DFT results

| compound | case | theory | remark | NQCC C_Q for ¹⁷O [MHz] |
|---|---|---|---|---|
| a-InGaZnO4 | O atom (bonded to 2 Ga and 1 Zn; 3.57 Å from the defect) at interstitial H (charge -1; as a hydroxyl; nearest metals Ga at 2.4 Å, Ga at 2.6 Å, Zn at 2.9 Å, In at 2.9 Å and Zn at 3.0 Å) | HSE06 on r²SCAN geometries | such values missed their lab check; a learned potential made the glass; it may ionize in a larger cell; metals trap two of the electrons, and in HSE06 such forms are almost never as stable as charge +1; includes a lasting rearrangement of the glass | 5.78 |